Computed values

transition-state theory on rev-vdW-DF2//r²SCAN+rVV10 predicts that bis(hexafluoroacetylacetonato)copper adsorbed on clean (0001) surface of ruthenium (supercell area of 1.57 nm²) (remark: this method missed its lab check on desorption; crowded by its periodic images; the adsorbed molecule has a nearly broken bond) has an Arrhenius E$_a$ for molecular desorption at 250 °C of 4.73 eV, a log10 of the rate constant for non-dissociative desorption in s⁻¹ at 150 °C of -34.7, a log10 of the rate constant for non-dissociative desorption in s⁻¹ at 250 °C of -23.9, a log10 of the rate constant for non-dissociative desorption in s⁻¹ at 350 °C of -16.6 and a log10 of the rate constant for non-dissociative desorption in s⁻¹ at 450 °C of -11.4.

transition-state theory on r²SCAN+rVV10 gives bis(ethylcyclopentadienyl)ruthenium adsorbed on a full inhibitor layer of aniline (bound by aniline + OH* → C6H6N* + H2O; 4.9 per nm²) on hydroxylated wurtzite ZnO(0001), with 5.6 bridging OH per nm² (1.44 nm² cell) (remark: not checked against measurements; the polar slab has an unscreened field; with estimated vibrations) an Arrhenius E$_a$ for molecular desorption at 250 °C of 0.67 eV, a base-10 logarithm of the Arrhenius A factor for non-dissociative desorption in s⁻¹ at 250 °C of 18.2, a log10 of the rate constant for non-dissociative desorption in s⁻¹ at 150 °C of 10.3, a log10 of the rate constant for non-dissociative desorption in s⁻¹ at 250 °C of 11.8 and a log10 of the rate constant for non-dissociative desorption in s⁻¹ at 350 °C of 12.8.